w-boron nitride | LDA (remark: doubtful: it includes the strain energy of another functional's geometry) | E − E(P63/mmc): -44.26 meV per atom
SnCu (R-3m) | PET-OMat-S (machine-learned potential) | E − E(P63/mmc): 146.8 meV per atom
V2CGe (C2/m) | LDA (VWN) (remark: doubtful: it includes the strain energy of another functional's geometry) | E − E(P63/mmc): 90.92 meV per atom
WRu3 (Pmmn) | LDA (remark: doubtful: it includes the strain energy of another functional's geometry) | E − E(P63/mmc): 15.82 meV per atom